hybrid DFT (HSE06) run on hexagonal Sc6PdSi2 in P-62m, hexagonal, (10-10) surface plane, d_slab = 6.3 Å finished: electron work function = 2.89 eV
DFT (PBEsol) run on RuRh2Pt in I-4m2, (100) surface, 3.8 Å film finished: electron work function = 5.42 eV
r2SCAN+D3(BJ) run on tetragonal Eu3Bi2S4F4 in I4/mmm, tetragonal, 2D sheet, 1 layer thick finished: electron work function = 3.13 eV
DFT-LDA run on LaZn2In, (001)-oriented film, ≈8-Å-thick layer with the outermost In substituted by Cd, indices in the ordered crystal's lattice basis finished: electron work function = 3.80 eV
r2SCAN+SOC run on LaBiTe in Pnma, (100) surface, 16.0 Å film finished: electron work function = 4.37 eV
hybrid DFT (HSE06) run on monoclinic TaNb2W8 in C2/m, monoclinic, (001) surface plane, d_slab = 20.6 Å finished: electron work function = 3.76 eV
DFT (PBEsol) run on orthorhombic VW2GeSi5 in Fmm2, orthorhombic, (010) surface plane, d_slab = 13.6 Å finished: electron work function = 4.39 eV
BEEF-vdW run on tetragonal LaNi4In6 in I-42m, tetragonal, (100) surface plane, d_slab = 10.0 Å finished: electron work function = 4.31 eV
hybrid DFT (HSE06) run on YTi2Ga2 in I4/mmm, (100) surface, 8.0 Å film finished: electron work function = 3.61 eV
DFT (r2SCAN) run on monoclinic Ag5Al6 in C2/m, monoclinic, (100) surface plane, d_slab = 9.3 Å finished: electron work function = 4.15 eV
vdW-DF-cx run on tetragonal ZrTaC2 in P4/nmm, tetragonal, (100) surface plane, d_slab = 4.8 Å finished: electron work function = 3.40 eV
hybrid DFT (HSE06) run on tetragonal LaYAgZn in P4mm, tetragonal, (110) surface plane, d_slab = 7.7 Å finished: electron work function = 3.18 eV
DFT (r2SCAN) run on monoclinic Ta5Mo3 in C2/m, monoclinic, (010) surface plane, d_slab = 6.4 Å finished: electron work function = 3.94 eV
DFT (PBEsol) run on cubic Ti2MoPd in Fm-3m, cubic, (110) surface plane, d_slab = 6.6 Å finished: electron work function = 4.55 eV
vdW-DF-C09 run on monoclinic Ca2AgGaN in P21/m, monoclinic, (001) surface plane, d_slab = 22.1 Å finished: electron work function = 1.41 eV
DFT (PBEsol) run on tetragonal MgLaPd2Al in P4/nmm, tetragonal, (100) surface plane, d_slab = 8.5 Å finished: electron work function = 3.66 eV
optPBE-vdW run on orthorhombic Mg5Pt6In in Immm, orthorhombic, (001) surface plane, d_slab = 6.3 Å finished: electron work function = 4.46 eV
MS0 run on CsCl-type LaAg, (110) surface plane, d_slab = 13.3 Å finished: electron work function = 2.79 eV
DFT (PBEsol) run on hexagonal V2FePt6 in P-62m, hexagonal, (10-10) surface plane, d_slab = 19.1 Å (remark: not the ground state; doubtful: the cells may be in different spin or electronic states, so their differences needn't come from the stated change) finished: electron work function = 5.19 eV
PBEsol+D3(BJ) run on tetragonal AuCu8 in I4/mmm, tetragonal, (101) surface plane, d_slab = 9.9 Å finished: electron work function = 4.59 eV
DFT (PBEsol) run on orthorhombic MgLa2 in Cmcm, orthorhombic, (001) surface plane, d_slab = 11.4 Å (remark: doubtful: the cells may differ in a second way, such as a distortion that only some of them made, so their differences needn't come from the stated change) finished: electron work function = 3.28 eV
DFT (r2SCAN) run on monoclinic Zr3Ni2Si4 in C2/m, monoclinic, (110) surface plane, d_slab = 10.8 Å finished: electron work function = 3.67 eV
hybrid DFT (HSE06) run on trigonal SrLaPt2P2 in P-3m1, trigonal, (11-20) surface plane, d_slab = 6.2 Å finished: electron work function = 3.70 eV
r2SCAN+SOC run on rhombohedral TiHf2NbC4 in R3m, rhombohedral, (11-20) surface plane, d_slab = 8.0 Å finished: electron work function = 3.65 eV